Computed values

Calculations on solid In2(C4H10N2O2)(Me)4 (C4H10N2O2 has SMILES CN([O-])CCN(C)[O-]) (molecular crystal, space group Pbcn, 4 formula units per primitive cell, hypothetical packing copied from the Ga analogue) with rev-vdW-DF2 (remark: the real compound may be bridged, and far less volatile) yield an intermolecular d_min(In···C) of 4.08 Å.